- orthorhombic Nb3W2B6 [Cmmm]: DFT (r2SCAN) volume 10.4 Å³ per atom
- triclinic C13H13ClN2O [P-1]: r2SCAN+rVV10 volume 9.4 Å³ per atom
- hexagonal MgNi2Ge [P63/mmc]: DFT (r2SCAN) volume 13.7 Å³ per atom
- tetragonal GdCuAl3 [I4mm]: DFT (r2SCAN) volume 18.3 Å³ per atom